Calculated properties

Calculations on zinc-blende copper(I) chloride (F$\bar{4}$3m, cubic) with PBEsol yield a lattice parameter a of 5.311 Å, a volumetric mass density of 4.388 g/cm³, an average distance from each atom to its closest neighbor of 2.300 Å and a shortest interatomic distance of 2.300 Å. When it is measured, a = 5.42 Å (ZnS type) and the density is 4.19 g/cm³.
Calculations on the Se$_\text{As}$ defect in Ga$_{4}$AsBi$_{3}$ (Amm2, orthorhombic) (1 in 4) with PBE yield a lattice parameter a of 4.469 Å, a unit-cell parameter b of 8.923 Å, a lattice constant c of 12.59 Å, a ⟨d$_{NN}$⟩ (dopant site, 4-fold coordination) of 2.722 Å and a per-atom volume change ΔV/V$_{0}$ of 1.262 %.
Calculations on ordered Si$_{0.5}$Ge$_{2.5}$N$_{4}$ (Pm, monoclinic) with PBEsol yield a lattice parameter a of 7.973 Å, a unit-cell parameter b of 3.054 Å and a lattice constant c of 7.989 Å.
With PBEsol, we obtain for ordered In$_{0.8}$Ga$_{0.2}$As (R3m, rhombohedral) a lattice parameter a of 4.249 Å and a lattice constant c of 52.08 Å.